Calculated properties

Zn3WO6 (space group Pa-3)
functional: HSE06 hybrid DFT
computed E$_g$ (direct): 4.19 eV

Ba23SnMo8O48 (space group P1)
functional: r2SCANh
computed E$_g$ (direct): 2.56 eV
computed SOC-corrected band gap: 2.48 eV
theoretical density: 6.06 g/cc
energy relative to competing phases: 29 meV atom⁻¹

Ni$_6$TiO$_8$ (space group Cmcm)
functional: HSE06 hybrid DFT
computed E$_g$ (direct): 4.24 eV
theoretical density: 6.04 g/cc
energy relative to competing phases: 37 meV atom⁻¹

K2BeSiS4 (space group P2/c)
functional: HSE06 hybrid DFT
computed E$_g$ (direct): 4.62 eV

Cs4Li3AlAs2Te2 (space group Pccm)
functional: HSE06 hybrid DFT
computed E$_g$ (direct): 2.44 eV
computed SOC-corrected band gap: 2.23 eV

TlHgInTe$_4$ (space group I$\bar{4}$)
functional: HSE06 hybrid DFT
computed E$_g$ (direct): 0.73 eV

Hf4As8O27 (space group P21)
functional: HSE06 hybrid DFT
computed E$_g$ (direct): 4.62 eV
computed SOC-corrected band gap: 4.59 eV

Li4Mg2SiSe2 (space group P-3m1)
functional: HSE06 hybrid DFT
computed E$_g$ (direct): 1.83 eV
computed SOC-corrected band gap: 1.00 eV

LaInBiN (space group R3m)
functional: HSE06 hybrid DFT
computed E$_g$ (direct): 0.92 eV
computed SOC-corrected band gap: 0.36 eV
theoretical density: 7.62 g/cc
energy relative to competing phases: 45 meV atom⁻¹

Zn$_2$SiO$_4$ phase II
functional: HSEsol
computed E$_g$ (direct): 4.80 eV
theoretical density: 4.76 g/cc
measured: Zn2SiO4 (willemite, R-3): band gap 5.4 eV, density 4.04 g/cm³ (specific gravity of natural mineral)

Cs$_5$RbPtTe$_2$ (space group Pnma)
functional: HSE06 hybrid DFT
computed E$_g$ (direct): 2.72 eV

Ag$_3$BS$_3$ (space group R3c)
functional: HSE06 hybrid DFT
computed E$_g$ (direct): 1.59 eV
computed SOC-corrected band gap: 1.59 eV